Simulation summary

formula; case; theory; remark; shortest bond length Al-O [Å]; longest bond length Al-O [Å]
bare α-Al2O3(0001); "surface Al atom (bonded to 6 O; 0.7 Å below the adsorbate-free surface's top heavy atom) beside reacted SF4 (split into F3S (on O) and F (on Al)), coverage 0.73 per nm²"; r²SCAN+rVV10; other products may be lower; 1.72; 2.21